Simulation summary

Task: estimate the BLYP result for HfZrB4 (P6/mmm) (-3% biaxial strain in the (10-10) plane).
Answer: mean density of states in a window of roughly ±0.2 eV centred on EF 0.101 states/eV per atom

Task: estimate the SOGGA11 result for VCr2CoRh4 (I4/mmm, no. 139) (at p = 6 GPa).
Answer: mean density of states in a window of roughly ±0.2 eV centred on EF 1.169 states/eV per atom, spin polarisation near the Fermi level 28.11 % and maximum site-projected spin moment 0.870 μ_B

Q: What does MVS give for V4N (Pm-3m, no. 221) ((110) plane strained biaxially by +1%, remaining dimensions unchanged)?
A: The mean density of states in a window of roughly ±0.2 eV centred on EF is 1.198 states/eV per atom.

Q: What does vdW-DF give for TaS2 (R-3m) (+1.2% uniaxial strain along [11-20])?
A: The mean density of states in a window of roughly ±0.2 eV centred on EF is 0.557 states/eV per atom.

Task: estimate the BEEF-vdW result for MgCoIr2B (P4/mmm, no. 123).
Answer: mean density of states in a window of roughly ±0.2 eV centred on EF 0.712 states/eV per atom

Q: What does r2SCAN meta-GGA give for Nb2Ti4Ta3 (P-3m1, no. 164)?
A: The mean density of states in a window of roughly ±0.2 eV centred on EF is 1.725 states/eV per atom.

Q: What does DFT-LDA give for Nb2Se (P4/nmm, no. 129) (under biaxial strain of +1% in the (001) plane)?
A: The mean density of states in a window of roughly ±0.2 eV centred on EF is 0.638 states/eV per atom.

Task: estimate the GGA-PBEsol result for Sc2Rh4ZnAl (R-3m).
Answer: mean density of states in a window of roughly ±0.2 eV centred on EF 0.334 states/eV per atom, Hill-averaged shear modulus GH 78.14 GPa, Young's modulus (Voigt–Reuss–Hill average) 204.3 GPa, stiffness matrix element C11 283.1 GPa, stiffness matrix element C12 127.1 GPa and stiffness matrix element C13 120.2 GPa

Task: estimate the HSE06+D3(BJ) result for TiMoS2Se2 (P3m1, no. 156) ([11-20] axis strained uniaxially by +3%).
Answer: mean density of states in a window of roughly ±0.2 eV centred on EF 0.123 states/eV per atom, strain energy 8.446 meV per atom and σ_uniaxial (tensile > 0) 4.756 GPa

Q: What does r2SCAN meta-GGA give for Ni2Cu2Al3 (I4mm) (-2.4% biaxial strain in the (001) plane)?
A: The mean density of states in a window of roughly ±0.2 eV centred on EF is 0.306 states/eV per atom, the strain energy is 5.365 meV per atom and the mean in-plane normal stress in the tension-positive convention is -3.156 GPa.

Q: What does r2SCAN meta-GGA give for Sc5SeP4 (R-3m)?
A: The mean density of states in a window of roughly ±0.2 eV centred on EF is 0.218 states/eV per atom, the Hill-averaged shear modulus GH is 68.80 GPa, the Young's modulus (Voigt–Reuss–Hill average) is 167.5 GPa, the stiffness matrix element C11 is 188.3 GPa, the stiffness matrix element C12 is 49.09 GPa and the stiffness matrix element C13 is 60.45 GPa.

Q: What does GGA-PBEsol give for Ta2Ru4CoNi (P4/mmm, no. 123)?
A: The mean density of states in a window of roughly ±0.2 eV centred on EF is 1.006 states/eV per atom.

Q: What does LDA+U give for CoRhBr6 (R-3, no. 148)?
A: The mean density of states in a window of roughly ±0.2 eV centred on EF is 0.802 states/eV per atom, the spin polarisation near the Fermi level is 1.13 % and the maximum site-projected spin moment is 2.476 μ_B.

Task: estimate the WC result for Co3Pd (Imm2, no. 44).
Answer: mean density of states in a window of roughly ±0.2 eV centred on EF 0.901 states/eV per atom, mean Fermi velocity ⟨vF⟩ 3.386 10⁵ m/s, spin polarisation near the Fermi level -68.21 % and maximum site-projected spin moment 1.783 μ_B

Q: What does vdW-DF3-opt1 give for Ta3Cu2 (I4/mmm, no. 139)?
A: The mean density of states in a window of roughly ±0.2 eV centred on EF is 0.584 states/eV per atom.

Task: estimate the r²SCAN+D3(BJ) result for CdAsI (P21/m, no. 11) ((001) plane strained biaxially by +3%, remaining dimensions unchanged).
Answer: mean density of states in a window of roughly ±0.2 eV centred on EF 0.196 states/eV per atom, strain energy 10.41 meV per atom and mean in-plane normal stress in the tension-positive convention 1.523 GPa

Task: estimate the r2SCAN meta-GGA result for Ca2IrAlO6 (C2/m, no. 12) (in the Ca2IrGaO6 lattice).
Answer: mean density of states in a window of roughly ±0.2 eV centred on EF 0.325 states/eV per atom, spin polarisation near the Fermi level -95.27 % and maximum site-projected spin moment 1.088 μ_B

Task: estimate the HSE06 hybrid DFT result for A15 V3Co (under biaxial strain of +1% in the (110) plane).
Answer: mean density of states in a window of roughly ±0.2 eV centred on EF 0.344 states/eV per atom, strain energy 3.132 meV per atom and mean in-plane normal stress in the tension-positive convention 4.162 GPa

Q: What does DFT-LDA give for Sr2MgPd4Sb3 (P-4m2, no. 115) (under biaxial strain of +3.6% in the (100) plane)?
A: The mean density of states in a window of roughly ±0.2 eV centred on EF is 0.472 states/eV per atom.

Q: What does r2SCAN meta-GGA give for Sc2Au2Zn3 (C2/m, no. 12) ((100) plane strained biaxially by +2.4%, remaining dimensions unchanged)?
A: The mean density of states in a window of roughly ±0.2 eV centred on EF is 0.484 states/eV per atom, the strain energy is 13.76 meV per atom and the mean in-plane normal stress in the tension-positive convention is 5.111 GPa.

Task: estimate the GGA-PBEsol result for V3MoC4 (I4/mmm, no. 139).
Answer: mean density of states in a window of roughly ±0.2 eV centred on EF 0.546 states/eV per atom, Hill-averaged shear modulus GH 222.2 GPa, Young's modulus (Voigt–Reuss–Hill average) 546.5 GPa, stiffness matrix element C11 720.4 GPa, stiffness matrix element C12 145.1 GPa and stiffness matrix element C13 145.9 GPa

Task: estimate the r2SCAN meta-GGA result for Ca3Ni2O5 (Cmmm).
Answer: mean density of states in a window of roughly ±0.2 eV centred on EF 0.307 states/eV per atom and maximum site-projected spin moment 0.042 μ_B

Q: What does HSE12s give for Cu2Ni3Sn2 (C2/m, no. 12) (at p = 9 GPa)?
A: The mean density of states in a window of roughly ±0.2 eV centred on EF is 0.302 states/eV per atom.

Q: What does HSE06 hybrid DFT give for Ir3AgCu2Al2 (Pmmm, no. 47)?
A: The mean density of states in a window of roughly ±0.2 eV centred on EF is 0.326 states/eV per atom, the Hill-averaged shear modulus GH is 90.67 GPa, the Young's modulus (Voigt–Reuss–Hill average) is 237.4 GPa, the Poisson's ratio (Hill) is 0.309, the longitudinal sound speed in the polycrystalline material is 4.973 km s⁻¹ and the transverse wave speed cT in a polycrystalline solid is 2.613 km s⁻¹.

Q: What does r2SCAN meta-GGA give for Sc5HfAg4 (P4/mmm)?
A: The mean density of states in a window of roughly ±0.2 eV centred on EF is 0.823 states/eV per atom, the Hill-averaged shear modulus GH is 37.66 GPa, the Young's modulus (Voigt–Reuss–Hill average) is 98.62 GPa, the stiffness matrix element C11 is 128.5 GPa, the stiffness matrix element C12 is 61.05 GPa and the stiffness matrix element C13 is 70.46 GPa.

Q: What does HSEsol give for L12 TiPd3 (Pm-3m, no. 221) (under biaxial strain of -2% in the (111) plane)?
A: The mean density of states in a window of roughly ±0.2 eV centred on EF is 0.254 states/eV per atom and the mean Fermi velocity ⟨vF⟩ is 3.879 10⁵ m/s.

Task: estimate the GGA-PBEsol result for Cd3Sn2Se2Te3 (C2/m, no. 12).
Answer: mean density of states in a window of roughly ±0.2 eV centred on EF 0.171 states/eV per atom

Q: What does GGA-PBEsol give for Sc2Ni2Zn (Immm) (-0.75% biaxial strain in the (010) plane)?
A: The mean density of states in a window of roughly ±0.2 eV centred on EF is 0.643 states/eV per atom, the strain energy is 1.204 meV per atom and the mean in-plane normal stress in the tension-positive convention is -1.493 GPa.

Q: What does WC give for A15 Nb3Ge (under biaxial strain of -1% in the (111) plane) (remark: doubtful: the cells may differ in a second way, such as a distortion that only some of them made, so their differences needn't come from the stated change)?
A: The mean density of states in a window of roughly ±0.2 eV centred on EF is 1.308 states/eV per atom.

Q: What does HSE06 hybrid DFT give for HfW2Si2C5 (R3m, no. 160) (remark: doubtful: the average over energy may be far from the value at the Fermi level itself, and can even change the other way)?
A: The mean density of states in a window of roughly ±0.2 eV centred on EF is 0.227 states/eV per atom.

Q: What does OFR2 give for AuAgZn2In2 (P3m1)?
A: The mean density of states in a window of roughly ±0.2 eV centred on EF is 0.337 states/eV per atom.

Q: What does r2SCAN meta-GGA give for Ti2HfVN4 (R3m, no. 160)?
A: The mean density of states in a window of roughly ±0.2 eV centred on EF is 0.466 states/eV per atom.